Computed values

CoGa2Al6 (space group P-62m) by WC (remark: doubtful: it includes the strain energy of another functional's geometry) → formation energy per atom -0.17 eV per atom
Ni8Co2MnFe (space group No. 162) by r2SCAN+rVV10 → formation energy per atom -0.04 eV per atom
Ga4PAsSb2 (space group No. 38) by WC → formation energy per atom -0.19 eV per atom
Bi4Sc6SeS (space group No. 5) by r2SCAN → formation energy per atom -1.16 eV per atom
SnZrTe4 (space group No. 36) by rev-vdW-DF2 → formation energy per atom -0.54 eV per atom
Bi3Hg4Cs (space group No. 123) by PET-OMat-S (machine-learned potential) → formation energy per atom -0.08 eV per atom
Cr2SbTe6 (space group No. 162) by SevenNet-l3i5 (machine-learned potential) (remark: doubtful: it relaxed to a cell whose proportions differ from the given one's by over 8%) → formation energy per atom -0.17 eV per atom
Zr3NO (space group No. 148) by r2SCAN → formation energy per atom -2.00 eV per atom
Co3Fe3Mn2Hf4 (space group No. 166) by r2SCAN (remark: doubtful: it includes the strain energy of another functional's geometry) → formation energy per atom -0.24 eV per atom
CdAuAgSiSe4 (space group No. 82) by PBEsol → formation energy per atom -0.25 eV per atom
Sn2HfSSe5 (space group No. 156) by r2SCAN+rVV10 → formation energy per atom -0.86 eV per atom
PdK2 (space group No. 191) by RPA@r2SCAN → formation energy per atom 0.22 eV per atom